Simulation summary

ligand loss from adsorbed Rh(cyclo[C(CH2)CHCHCHCH])(chd) to give Rh(chd)* and cyclo[C(CH2)CHCHCHCH]* on Rh(100), chd: 1,3-cyclohexadiene / rev-vdW-DF2 / r(Rh···C) of the scissile bond in the transition structure 2.87 Å / ν_imag of the transition state (magnitude, slab frozen) 33 cm^-1 / net Bader charge of the adsorbate at the transition state -0.35 e / change in forward activation energy on including zero-point energy -0.03 eV